{"formula": "tetragonal TiVAl6", "sg": "P4/mmm", "xc": "r2SCAN-L", "N(E) within ~0.2 eV of E_F [states/eV per atom]": 0.345}
{"formula": "tetragonal TiNbMoAl", "sg": "P4mm", "case": "sheared by +1.8% between the [001] and [110] axes", "xc": "DFT (LDA)", "N(E) within ~0.2 eV of E_F [states/eV per atom]": 0.468, "average v_F [10⁵ m/s]": 3.092, "total energy per atom referenced to zero strain [meV per atom]": 1.313, "shear stress σ_s [GPa]": 1.483}
{"formula": "tetragonal La2AsTe", "sg": "P4/mmm", "xc": "DFT-PBEsol", "N(E) within ~0.2 eV of E_F [states/eV per atom]": 0.414, "average v_F [10⁵ m/s]": 6.412, "Voigt–Reuss–Hill shear modulus [GPa]": 35.60, "Hill-averaged Young's modulus [GPa]": 90.86, "second-order elastic constant C11 [GPa]": 113.2, "second-order elastic constant C12 [GPa]": 72.87}
{"formula": "tetragonal Mo4Al", "sg": "I4/m", "xc": "rev-vdW-DF2", "N(E) within ~0.2 eV of E_F [states/eV per atom]": 0.572}
{"formula": "cubic MoMn2Al", "sg": "Fm-3m", "case": "under biaxial strain of -4.5% in the (001) plane", "xc": "LAK", "remark": "doubtful", "N(E) within ~0.2 eV of E_F [states/eV per atom]": 0.399, "average v_F [10⁵ m/s]": 3.507, "spin polarization ratio near the Fermi energy [%]": -22.07, "largest single-site spin moment (m_max) [μB]": 3.632, "total energy per atom referenced to zero strain [meV per atom]": 25.41, "average in-plane stress (σ_xx + σ_yy)/2 (tensile > 0) [GPa]": -5.754}
{"formula": "orthorhombic Nb3MoSi2Ge2", "sg": "Pmm2", "xc": "SCAN+rVV10", "N(E) within ~0.2 eV of E_F [states/eV per atom]": 0.459}
{"formula": "SrZn2CdGa", "sg": "I4mm", "xc": "hybrid DFT (HSE06)", "N(E) within ~0.2 eV of E_F [states/eV per atom]": 0.348}
{"formula": "tetragonal NbSn2", "sg": "I4/mcm", "xc": "OFR2", "N(E) within ~0.2 eV of E_F [states/eV per atom]": 0.616}
{"formula": "Ta2AlC MAX phase", "sg": "P63/mmc", "case": "-3% biaxial strain in the (11-20) plane", "xc": "MS-PBEl", "N(E) within ~0.2 eV of E_F [states/eV per atom]": 0.296, "total energy per atom referenced to zero strain [meV per atom]": 31.66, "average in-plane stress (σ_xx + σ_yy)/2 (tensile > 0) [GPa]": -12.23}
{"formula": "tetragonal TaNbAgNi", "sg": "P4mm", "xc": "hybrid DFT (HSE06)", "N(E) within ~0.2 eV of E_F [states/eV per atom]": 0.517, "average v_F [10⁵ m/s]": 3.621}
{"formula": "TiNbMo3Al", "sg": "Amm2", "xc": "HSE12s", "N(E) within ~0.2 eV of E_F [states/eV per atom]": 0.696}
{"formula": "Ti3AlC", "sg": "Pm-3m", "xc": "hybrid DFT (HSE06)", "N(E) within ~0.2 eV of E_F [states/eV per atom]": 0.386}